Calculated properties

Formula & System & Theory & Remark & Segregation energy from a substitutional site in bulk Rh (negative if bound) [eV] \\
\hline
silver solute at the Σ11[1$\bar{1}$0](113) symmetrical tilt grain boundary in face-centered cubic rhodium & substitutional at the most compressed Rh site, one solute per 0.84 nm² & r2SCAN meta-GGA & this method missed its lab check & -0.02 \\